{"compound": "RbVOCl4", "space_group": "C2", "method": "r2SCAN+rVV10", "formation energy [eV atom⁻¹]": -1.9}
{"compound": "BaCeO2I", "space_group": "Cmcm", "method": "r2SCAN+U", "formation energy [eV atom⁻¹]": -3.1}
{"compound": "NiPt2", "space_group": "Pm", "method": "DFT (r2SCAN)", "formation energy [eV atom⁻¹]": -0.1}
{"compound": "MnNiPt3", "space_group": "Cmcm", "method": "DFT (r2SCAN)", "formation energy [eV atom⁻¹]": -0.4}
{"compound": "TlHgBr5", "space_group": "C2/c", "method": "r2SCAN+rVV10", "formation energy [eV atom⁻¹]": -0.5}
{"compound": "Au2Bi3", "space_group": "P63/mmc", "method": "r2SCAN+rVV10", "formation energy [eV atom⁻¹]": 0.0}
{"compound": "CaCl3F12", "space_group": "R3c", "method": "DFT (r2SCAN)", "formation energy [eV atom⁻¹]": -1.3}
{"compound": "BaCuGaP2", "space_group": "C2/m", "method": "DFT (r2SCAN)", "formation energy [eV atom⁻¹]": -0.7}